Calculated properties

crystal	space group	case	theory	frequency below which heat is carried in 100 nm grains (50%) [cm-1]	frequency below which heat is carried in 100 nm grains (90%) [cm-1]
Tb2NiMnO6	P21/c	at 300 K	r2SCAN+U	75	245